DFT results

| compound | symmetry | case | theory | remark | intrinsic resistivity at 300 K [μΩ·cm] |
|---|---|---|---|---|---|
| Au1 Ca1 Sr2 | No. 99 | - | PBEsol | - | 19.8 |
| Ba1 Ge1 Ni1 Sn2 | No. 107 | - | r2SCAN | - | 26.2 |
| ordered Hf<sub>0.5</sub>Zr<sub>1.5</sub>Cu | No. 99 | - | r2SCAN | - | 35.4 |
| C1 Nb1 W1 | No. 129 | - | PBEsol | - | 24.2 |
| ZrZnGa | F-43m | on the lattice of ZrCuGa | r2SCAN | - | 72.4 |
| Al1 Sc2 | No. 139 | - | PBEsol | - | 40.7 |
| Al1 C4 Hf1 Ti2 | No. 47 | lattice fixed to that of HfZr<sub>2</sub>AlC<sub>4</sub> | PBEsol | - | 55.0 |
| V2RhC | P63/mmc | - | r2SCAN | - | 23.6 |
| Ga1 Hf1 Sc2 | No. 123 | - | PBEsol | - | 42.1 |
| Ag2 Pt1 Zn1 | No. 187 | lattice fixed to that of PtAuAg<sub>2</sub> | r2SCAN | - | 7.1 |
| Al1 Cu1 Mo5 Ru1 | No. 25 | - | r2SCAN | - | 40.6 |
| WAgPtNi | I-4m2 | - | r2SCAN | - | 36.8 |
| Au2 Mg3 Sc3 | No. 189 | lattice fixed to that of Mg<sub>3</sub>Sc<sub>3</sub>Rh<sub>2</sub> | PBEsol | - | 41.3 |
| Ti2PdN | R3m | - | r2SCAN | - | 57.2 |
| Ru1 Sr1 Zn1 | No. 187 | - | PBEsol | - | 23.3 |
| La3 Sb2 Te1 | No. 164 | lattice fixed to that of Y<sub>3</sub>Sb<sub>2</sub>Te | PBEsol | - | 19.2 |
| C1 Nb1 Ru1 | No. 156 | - | PBEsol | doubtful | 60.0 |
| Au1 La1 Y4 | No. 123 | - | PBEsol | - | 74.8 |
| Au5Cu | P-62m | - | r2SCAN | - | 4.5 |
| Al1 Mo1 W1 | No. 42 | lattice fixed to that of TiWAl | r2SCAN | - | 52.7 |
| TaTiCN | Pmm2 | - | PBEsol | doubtful | 79.8 |
| Cu1 Ir1 V1 W1 | No. 47 | - | r2SCAN | - | 15.5 |
| Ir1 Rh3 | No. 47 | - | PBEsol | - | 5.6 |
| anti-CdI2-type dititanium oxide | No. 164 | - | r2SCAN | - | 19.6 |
| C1 Mo2 N1 Zr2 | No. 10 | - | PBEsol | - | 26.6 |
| Ag1 Cd1 Zr6 | No. 200 | - | PBEsol | - | 55.6 |
| ordered Ba<sub>0.5</sub>Ca<sub>0.5</sub>Au | No. 123 | - | r2SCAN | - | 23.1 |
| V2Ta | P-3m1 | - | PBEsol | - | 35.8 |
| Ca1 Cu4 Ni1 | No. 187 | - | r2SCAN | - | 7.3 |
| Ta2AlB | P63/mmc | - | r2SCAN | - | 12.2 |
| Cu3Ag3Al2 | P-62m | - | r2SCAN | - | 8.4 |
| Co1 Pd2 Si6 | No. 164 | lattice fixed to that of CoNi<sub>2</sub>Si<sub>6</sub> | PBEsol | - | 12.0 |